Computed values

Crystal; Case; Theory; Remark; Pt 4f7/2 core-level binding energy relative to E_F (calibrated against one experimental peak) [eV]; Pt 4f7/2 core-level shift with respect to the substrate line [eV]
bare Pt(111); "surface Pt atom (bonded to 8 Pt, and to Al of the adsorbate; level with the adsorbate-free surface's top heavy atom; one of 3 alike) beside the adsorbed product of the step AlMe2* → AlMe* + Me* (earlier: AlMe3 monomer dissociates at its bond to Me), coverage 0.94 per nm²"; PBEsol ΔSCF on r2SCAN+rVV10 geometries; "its lab check passed, but had no case like this; one Me had left the Al atom beforehand, which the equation doesn't show; the program warned about the relaxation's electronic state; the product may have lower forms"; 70.74; -0.32